Lu2Ge2O7 (space group C2/m), (110) surface, 5.4 Å film by PBEsol → surface formation energy 1.09 J m⁻²
Ca2ZnO3 (space group Immm, no. 71), (010) face, thickness t = 14.0 Å by rigid-ion Morse (force field) → surface formation energy 0.72 J m⁻²